DFT results

compound & symmetry & system & theory & remark & result \\
\hline
tetragonal ordered AlP0.8As0.2 & I-4m2 & under uniaxial strain of -3.6% in the [100] direction & MS-B86bl & - & strain energy E_s 11.83 meV atom⁻¹; tension-positive uniaxial stress -4.973 GPa \\
Be2Cd2HgTe5 & R3m & - & r²SCAN & doubtful & average lattice thermal conductivity at 300 K 1.156 W/(m·K); basal-plane (⊥ c) lattice thermal conductivity at T = 300 K 1.492 W/(m·K); lattice thermal conductivity in the c direction at 300 K 0.484 W/(m·K); lattice thermal conductivity (κ_xx + κ_yy + κ_zz)/3 at 300 K with one isotope per element 1.170 W/(m·K) \\